Nb (Im-3m), Ru on Nb's site by r²SCAN (remark: the same calculation in PBEsol missed its lab check) => relaxation volume ΔV_rel -5.7 Å3, strain derivative of the formation energy under tensile biaxial strain in the (110) plane 29 meV/%, ∂E_form/∂ε for [100] uniaxial loading with free lateral relaxation, tensile strain positive 19 meV/%
the reaction PF3* → PF2* + F* on Co(0001) by RPBE//rev-vdW-DF2 (remark: not checked against measurements) => ΔrE for separately adsorbed species 0.24 eV
cubic titanium carbide (TiC) (No. 225), cobalt diffusing by the vacancy mechanism, replacing carbon, with a carbon-site vacancy as its partner by PBEsol on r2SCAN geometries (remark: not checked against measurements; a lower path may be missing; activation energies built on it missed their lab check) => barrier to long-range 3D migration 2.27 eV, highest saddle-point energy for solute jumps, relative to the most stable solute–vacancy pair 0.58 eV
a free-standing (001) film of 6 cation layers cut from brookite (Pbca) TiO2, indexed on a 9.2 × 5.4 × 5.1 Å cell, with 2 × (O added as a peroxide) on each face per 50 Å² cell by one-shot HSE06 on r2SCAN+rVV10 orbitals and geometries (remark: this method missed its lab check; the k-mesh can miss a band edge) => IP (bulk VBM, higher-vacuum-level side) 8.43 eV, ionisation potential from the bulk valence band maximum at the lower-vacuum-level face 8.35 eV